{"compound": "potassium lutetium titanium oxide (KLuTi2O6)", "space_group": "R-3, rhombohedral", "method": "r2SCAN+U", "net spin moment [μB/atom]": 0.0}
{"compound": "Ni6Sc3SiB2", "space_group": "R-3m, rhombohedral", "method": "r²SCAN", "net spin moment [μB/atom]": 0.0}
{"compound": "Ti2RuSn intermetallic", "space_group": "F-43m, cubic", "method": "GGA-PBE", "net spin moment [μB/atom]": 0.5}
{"compound": "GdCBr", "space_group": "C2/m", "method": "r2SCAN+rVV10", "net spin moment [μB/atom]": 0.0}
{"compound": "VPO4", "space_group": "I-4", "method": "r2SCAN+U", "net spin moment [μB/atom]": 0.3}
{"compound": "VCrFeLiO7", "space_group": "P1, triclinic", "method": "r2SCAN+U", "net spin moment [μB/atom]": 0.0}
{"compound": "cesium barium tin iodide (Cs2BaSnI6)", "space_group": "P4/mmm, tetragonal", "method": "HSEsol", "net spin moment [μB/atom]": 0.0}
{"compound": "V2O3F4", "space_group": "C2/c, monoclinic", "method": "r2SCAN+U", "net spin moment [μB/atom]": 0.0}
{"compound": "rock-salt gadolinium nitride", "method": "r²SCAN", "net spin moment [μB/atom]": 3.5, "measured": "saturation moment per atom = 3.3 μB (0 K)"}
{"compound": "LiHB2O4", "space_group": "Pc", "method": "GGA-PBE", "net spin moment [μB/atom]": 0.0}
{"compound": "WCr2SbO8", "space_group": "P2, monoclinic", "method": "r²SCAN", "net spin moment [μB/atom]": 0.0}
{"compound": "CeRhPt intermetallic", "space_group": "Imma, orthorhombic", "method": "r²SCAN", "net spin moment [μB/atom]": 0.3}
{"compound": "potassium sodium silver telluride (K2NaAgTe2)", "space_group": "P-4m2, tetragonal", "method": "r²SCAN", "net spin moment [μB/atom]": 0.0}
{"compound": "manganese zinc antimonide (MnZnSb)", "space_group": "R3m, rhombohedral", "method": "r²SCAN", "net spin moment [μB/atom]": 0.0}
{"compound": "palladium pyrophosphate", "space_group": "P-31m, trigonal", "method": "r²SCAN", "net spin moment [μB/atom]": 0.0}
{"compound": "Ag2RhSnSe4", "space_group": "P2/m", "method": "r²SCAN", "net spin moment [μB/atom]": 0.0}
{"compound": "Bi2O2S", "space_group": "Pnma", "method": "r2SCAN+D4", "net spin moment [μB/atom]": 0.0}
{"compound": "rubidium iron vanadium fluoride (Rb2FeVF6)", "space_group": "I4/mmm, tetragonal", "method": "r²SCAN", "net spin moment [μB/atom]": 0.1}
{"compound": "tantalum tungsten carbide (Ta3WC3)", "space_group": "R3m, rhombohedral", "method": "r²SCAN", "net spin moment [μB/atom]": 0.0}
{"compound": "zinc cobalt scandium oxide (Zn3CoScO6)", "space_group": "R3m, rhombohedral", "method": "r2SCAN+U", "net spin moment [μB/atom]": 0.0}
{"compound": "ThCBr", "space_group": "P2_1/c, monoclinic", "method": "r2SCAN+rVV10", "net spin moment [μB/atom]": 0.0}
{"compound": "Ti3CN", "space_group": "C2/m", "method": "r²SCAN", "net spin moment [μB/atom]": 0.0}
{"compound": "LaYPd6 intermetallic", "space_group": "P6_3/mmc, hexagonal", "method": "r²SCAN", "net spin moment [μB/atom]": 0.0}
{"compound": "Na5Hg3", "space_group": "C2/m", "method": "GGA-PBE", "net spin moment [μB/atom]": 0.0}